crystal  symmetry  theory  result
rhombohedral RbDyO2  R-3m, #166  a photodiode's simulation (drift-diffusion, with HSE06's gap and AMSET on r2SCAN's bands)  PD bandwidth 6.40 GHz; efficiency-bandwidth product 6.40 GHz; J_sat 1092.3 A/cm²; QE at 213 nm 100 %
Ba6Pt2Zn  P-31m  DFT (r2SCAN)  mass density 5.04 g cm⁻³; energy relative to competing phases 36 meV per atom; cohesive energy per atom 3.29 eV/atom; N(EF) 0.46 per eV per atom